First-principles data

Q: What does LDA give for the (110) facet of AlMoNiTa (space group F-43m) (4.3 Å film)?
A: The work function is 4.38 eV.

Task: estimate the MS1 result for Au3Hf2Rh (space group P4mm).
Answer: density of states within about 0.4 eV of the Fermi level 0.418 states/eV per atom

Task: estimate the optPBE-vdW result for a neutral Ga-on-In antisite (5-fold site) in Ca2Zn4In3Ga (space group P-4m2) (30-atom cell).
Answer: density of states within about 0.4 eV of the Fermi level 0.371 states/eV per atom

Q: What does r2SCAN give for the (010) facet of Au3InMg2Y3 (space group Amm2) (13.0 Å film)?
A: The work function is 3.46 eV.